DFT results

| Compound | Symmetry | System | Functional | Result |
|---|---|---|---|---|
| BaHfTe3 | Pnma | (100) surface, 4.0 Å film | PBE | ionization potential 4.38 eV |
| hafnium titanium nitride HfTi2N3 | P-3m1 | - | PBEsol | compression modulus 286 GPa |
| CuPt-ordered In0.5Ga0.5Sb | R3m | (11-20) surface, 4.5 Å thick film | MACE-MPA-0 (machine-learned potential) | specific surface energy 0.34 J/m2 |
| ordered W0.5Mo0.5S0.5Te1.5 | Cm | two-dimensional structure, number of layers: 3 | PBE+D3(BJ) | energy of cleavage 0.61 J/m2 |
| molybdenum selenide MoSe2 | - | two-dimensional structure | SCAN | ionization potential 5.57 eV |
| ordered Ga0.125Al0.875As0.5Sb0.5 | P1 | neutral antisite As on the Sb sublattice (site 2 of 4), 32-atom host supercell | mBJ | calculated max. energy gap near EF 1.271 eV; calculated E_LUMO − E_HOMO 1.271 eV |
| ordered InP0.5As0.5 | Pmm2 | neutral In vacancy (site 6 of 6), 24-site supercell, all Δμ = 0 relative to the elemental phases | PET-OMAD-S+D3(BJ) (machine-learned potential) | formation enthalpy 3.14 eV |
| calcium magnesium rubidium fluoride CaMgRb2F6 | Fm-3m | - | HSE06@PBE | calculated VBM–CBM gap 8.92 eV |
| ordered Sn0.25Si0.75 | Fmm2 | - | PBEsol | unit-cell parameter a 4.020 angstrom; unit-cell parameter b 9.611 angstrom; c 10.16 angstrom |
| ordered Mg0.5Cd0.5S | P3m1 | (11-20) surface, 8.2 Å thick film | PBE | specific surface energy 0.41 J/m2 |
| ordered CoGe0.5Si0.5 | P21 | (0 0 1) surface, 4.5 Å thick film | AM05 | work function φ 4.41 eV |
| Cd3SSeTe | P3m1 | (11-20) surface, 4.3 Å film | revPBE | electron affinity χ 3.19 eV |